Computed values

| crystal | symmetry | system | method | remark | three-axis-averaged transverse orbital Δρ/ρ(0) at Bℓ = 100 T nm (ℓ the mean free path) [%] | three-axis-averaged transverse orbital Δρ/ρ(0) at Bℓ = 1000 T nm (ℓ the mean free path) [%] | orbital LMR at B × MFP = 100 T nm (mean of three axes) [%] | orbital LMR at B × MFP = 1000 T nm (mean of three axes) [%] |
|---|---|---|---|---|---|---|---|---|
| intermetallic LiPt2 | Fd-3m, no. 227 | relaxed using the r2SCAN functional | PBEsol + Boltzmann transport with a constant mean free path | not checked against measurements | 1.4 | 37 | 0.65 | 14 |
| L10 PdZn | - | relaxed using the r2SCAN functional | LAK + Boltzmann transport with a constant mean free path | not checked against measurements | 0.69 | 20 | 0.12 | 2.9 |
| intermetallic Mg2Au | Pnma, no. 62 | r2SCAN-relaxed structure, b < a < c | HSE06 + Boltzmann transport with a constant mean free path | not checked against measurements | 4.1 | 67 | 2.4 | 35 |
| L21 ScAg2In | - | relaxed using the r2SCAN functional | LAK + Boltzmann transport with a constant mean free path | not checked against measurements | 1.5 | 51 | 0.95 | 14 |
| MgCu4In | F-43m | r2SCAN structure | PBEsol + Boltzmann transport with a constant mean free path | not checked against measurements | 1.6 | 45 | 0.89 | 22 |
| Sc3OsC4 (scandium osmium carbide) | Immm, no. 71 | crystal structure from r²SCAN, cell edges a, b, c in order of increasing length | r2SCAN + Boltzmann transport with a constant mean free path | not checked against measurements | 0.64 | 33 | 0.17 | 4.9 |
| Nb2B3 (niobium boride) | Cmcm, no. 63 | r2SCAN-relaxed structure, c < a < b | PBEsol + Boltzmann transport with a constant mean free path | not checked against measurements | 2.2 | 50 | 1.0 | 19 |
| BaPdSi3 (barium palladium silicide) | I4mm, no. 107 | relaxed using the r2SCAN functional | HSE06 + Boltzmann transport with a constant mean free path | not checked against measurements | 1.2 | 36 | 0.64 | 15 |
| antiperovskite Y3SnC | - | relaxed using the r2SCAN functional | LAK + Boltzmann transport with a constant mean free path | not checked against measurements | 0.38 | 15 | 0.073 | 2.4 |
| BaIrP (barium iridium phosphide) | P213, no. 198 | relaxed using the r2SCAN functional | LAK + Boltzmann transport with a constant mean free path | not checked against measurements | 0.80 | 41 | 0.36 | 12 |
| γ-TiAl | - | relaxed using the r2SCAN functional | r2SCAN + Boltzmann transport with a constant mean free path | not checked against measurements | 0.65 | 20 | 0.35 | 11 |
| ScGe2 (scandium germanide) | Cmcm, no. 63 | r2SCAN-relaxed structure, c < a < b | LAK + Boltzmann transport with a constant mean free path | not checked against measurements | 1.7 | 38 | 0.81 | 17 |